RuIrO4 [P-42_1m, #113], -1.5% biaxial strain in the (110) plane / PBEsol / cell volume per atom 10.2 Å^3/atom
Mg2Cd2SeTe3 [Amm2], -1% uniaxial strain along [001] / PBE / cell volume per atom 33.5 Å^3/atom